We ran r²SCAN on a Zn atom (neighbours O at 1.98, 2.00 and 2.00 Å; H at 1.66 Å; nearest metal Zn at 2.66 Å; 1.66 Å from the defect) at an O vacancy holding two H (charge +2; as one H on metal and a hydroxyl; the missing O was bonded to 1 Ga and 3 Zn; nearest metals Zn at 1.8 Å, Zn at 1.9 Å, Zn at 2.7 Å, Ga at 3.1 Å and In at 3.4 Å) in amorphous InGaZnO4 (remark: such values missed their lab check; a learned potential made the glass) and found that its zinc-67 quadrupolar coupling C_Q is -12.5 MHz and its quadrupolar asymmetry parameter ηQ is 0.52.
We ran LAK on r2SCAN geometries on a Zn atom (bonded to 4 O; to 5 O without the defect; 2.39 Å from the defect) at an O vacancy (charge +2; the missing O was bonded to 1 Ga and 3 Zn; nearest metals Zn at 2.2 Å, Zn at 2.4 Å, Ga at 2.4 Å, Zn at 2.6 Å and Ga at 3.1 Å) in amorphous oxide with a metal composition of In:Ga:Zn = 1:1:4 (remark: such values missed their lab check; a learned potential made the glass) and found that its zinc-67 quadrupolar coupling C_Q is 34.8 MHz.
When the symmetric Σ19 [-111] (532) tilt boundary of BCC niobium is calculated with RPBE (remark: the same calculation in r2SCAN missed its lab check; may depend on the cell's size), the grain boundary energy is 0.789 J/m2.
When the reaction Cl* + H* → HCl(g) (recombinative desorption) at the two atoms of one dimer (Si-Cl and Si-H) on otherwise clean Si0.75Ge0.25 (001) surface with its 2×1 reconstruction (A = 2.41 nm² per surface cell) is calculated with HSE06-D3(BJ)//r2SCAN+rVV10 (remark: r2SCAN+rVV10 missed its lab check on barriers; a higher saddle may lie on the way; one random arrangement of the alloy; the saddle may be that of another motion; the surface rearranged as it relaxed), the activation barrier is 2.46 eV, the backward barrier from an intermediate is 0.92 eV and the max(Ej − Ei) over all states i and later states j of the reaction path, including the desorbed state is 2.80 eV.
We ran rev-vdW-DF2 on NH adlayer on Si-terminated NbSi2(10-12) (in-plane cell area 1.53 nm²) (remark: the surface itself rearranges) and found that its surface work function at 2.0 adsorbates/nm² is 4.44 eV, its Δq_Bader per adsorbate (mean, negative for electron gain) at 2.0 nm⁻² is -1.39 e, its surface work function at 3.9 adsorbates/nm² is 3.92 eV, its Δq_Bader per adsorbate (mean, negative for electron gain) at 3.9 nm⁻² is -1.41 e, its surface work function at 5.9 adsorbates/nm² is 3.59 eV and its Δq_Bader per adsorbate (mean, negative for electron gain) at 5.9 nm⁻² is -1.37 e.
When a C atom (bonded to 2 C and N) of intact adsorbed aniline on amorphous HfO2 with 6.7 OH groups/nm² (adsorption density 0.84 nm⁻²) is calculated with r2SCAN ΔSCF on r2SCAN+rVV10 geometries (remark: not checked against measurements; one small patch, and a learned potential made the glass), the C 1s BE shift from C bonded to N and 2 C in aniline vapor is -0.79 eV, the initial-state part of the C 1s shift (relative to C bonded to N and 2 C in gaseous aniline) is 0.42 eV and the final-state (screening) part of the C 1s shift (relative to C bonded to N and 2 C in gaseous aniline) is -1.21 eV.
When a parallel bilayer of MoSe2 sliding from AbA BcB to AbA CaC stacking (under a vertical pressure of 0.5 GPa, sites lettered from the bottom, anions in capitals) is calculated with optB86b-vdW (remark: not checked against measurements; sensitive to the choice of valence shells), the energy barrier for interlayer sliding is 20.23 meV per unit cell, the interlayer slip barrier per unit interface area is 2.157 meV/Å² and the peak shear stress between the layers is 574 MPa.
We ran HSE06 (partly with r2SCAN force constants) + T-matrix on a F substitutional in diamond (C) (charge state +2, 1 unpaired electron) (remark: not checked against measurements; leaves out scattering by the defect's spin or reorientation; from a small supercell, whose images affect the defect strongly) and found that its resonance frequency for phonon scattering is 7.9 THz.
When an O atom (bonded to 2 Si of the surface) of adsorbed atomic O on bare CoSi2(111) slab whose topmost trilayer is Si–Co–Si (adsorption density 0.91 nm⁻²) is calculated with r2SCAN on r2SCAN+rVV10 geometries (remark: a bond of the surface opens), the initial-state Bader charge of O (no core hole) is -1.62 e, the Bader atomic charge q(O) in the core-hole final state, hole charge counted is -1.02 e and the adsorbate's uptake of Bader electrons in response to core ionisation (overstates the charge transfer) is 0.40.
We ran ωB97M-V//ωB97X-D3(BJ) on the gas-phase dissociation GaCl2(dmp)⁺ → GaCl(dmp)⁺ + Cl (dmp: 3-dimethylaminopropyl) (remark: not checked against measurements) and found that its D(0 K) is 1.68 eV.
When H2S adsorbed on chlorinated α-Al2O3(0001), with 5.1 terminal Cl and 5.1 bridging OH per nm² (associative (non-dissociative) adsorption at 0.73 nm⁻²) is calculated with r2SCAN+rVV10 (remark: not checked against measurements), the E_ads (negative for stable adsorption) is -0.40 eV.
We ran scalar-relativistic r2SCAN on a free pair of neutral cobalt and technetium atoms (spin-polarized (unrestricted), lowest state found) and found that its net number of unpaired electrons at 0.6 Å is 4, its net number of unpaired electrons at 0.7 Å is 4, its net number of unpaired electrons at 0.8 Å is 4, its net number of unpaired electrons at 0.9 Å is 4, its net number of unpaired electrons at 1 Å is 2 and its net number of unpaired electrons at 1.1 Å is 2.